| Formula | Space group | Method | Computed band gap, with any spin-orbit shift, less the depth of the self-trapped hole's level [eV] |
|---|---|---|---|
| Na3CuI4 | Pmn21 | derived from HSE06, and from the study of self-trapping (r2SCAN, with the carrier's self-interaction removed), with any spin-orbit correction | 2.86 |
| BaZnO2 | P3121 | derived from HSE06, and from the study of self-trapping (r2SCAN, with the carrier's self-interaction removed), with any spin-orbit correction | 3.20 |
| Mg2GeO4 | Fd-3m | derived from HSE06, and from the study of self-trapping (r2SCAN+rVV10, with the carrier's self-interaction removed), with any spin-orbit correction | 3.39 |
| BaMg(SeO3)2 | P21/c | derived from HSE06, and from the study of self-trapping (r2SCAN+rVV10, with the carrier's self-interaction removed), with any spin-orbit correction | 3.63 |
| LuAlO3 | Pnma | derived from HSE06, and from the study of self-trapping (r2SCAN, with the carrier's self-interaction removed), with any spin-orbit correction | 6.28 |
| AlO | Pnnm | derived from HSE06, and from the study of self-trapping (r2SCAN, with the carrier's self-interaction removed), with any spin-orbit correction | 1.94 |
| InNbO4 | P2/c | derived from HSE06, and from the study of self-trapping (r2SCAN, with the carrier's self-interaction removed), with any spin-orbit correction | 3.19 |
| K10O3I4 | I4/mmm | derived from HSE06, and from the study of self-trapping (r2SCAN, with the carrier's self-interaction removed), with any spin-orbit correction | 1.45 |